crystal; symmetry; system; expt.; method; calculated smallest direct gap [eV]
NiAs-type BaO; P63/mmc, hexagonal; +1% biaxial strain in the (10-10) plane; unstrained BaO (NaCl type, Fm-3m): smallest direct gap = 3.98 eV (single crystal, 2 K, direct gap at X point); B3PW91; 4.230
monoclinic ordered Sr0.2Ca0.8O; C2/m, monoclinic; -0.8% biaxial strain in the (001) plane; -; HISS; 6.310
rhombohedral Ti3N4; R-3m, rhombohedral; -; -; LAK; 0.204
monoclinic Rb2ZrCl2Br4; C2/m, monoclinic; -1% uniaxial strain along [010]; -; DD-RSH-CAM; 5.631
trigonal RbCdBiI6; P312, trigonal; at 4.5 GPa; -; DD-PBE0; 3.755
tetragonal MgScNO; P4/mmm, tetragonal; +1.2% uniaxial strain along [001]; -; DD-RSH-CAM; 2.335
MgCdZn5O7; R3m; -; -; DFT-HSE06; 2.026
rhombohedral InBNP; R3m, rhombohedral; at 5 GPa; -; DFT-HSE06; 1.025
InAlSb2; R3m; -1.5% biaxial strain in the (0001) plane; -; B3PW91; 1.410
Mg2SeTe; I-42d; at 1.5 GPa; -; DFT-HSE06; 3.370
orthorhombic Al2B3P5; Imm2, orthorhombic; -; -; SCAN0; 1.773
β-TeO3; -; +2.4% biaxial strain in the (0001) plane; -; DFT-HSE06; 2.772